DFT results

1. SrCdSn2O6 [R3, no. 146]: DD-r²SCANH with spin-orbit coupling calculated E_gap 4.45 eV
2. Ca4DyO5 [I4/m, no. 87]: DFT-HSE06 (remark: 4f levels left out) calculated E_gap 0.00 eV